Calculated properties

Crystal & System & Method & Computed electronic band gap [eV] \\
\hline
W3Mo2 & (100) film, about 13 Å thick ({211} on the underlying cubic axes), with Ta for the outermost W & r²SCAN+rVV10 & 0.00 \\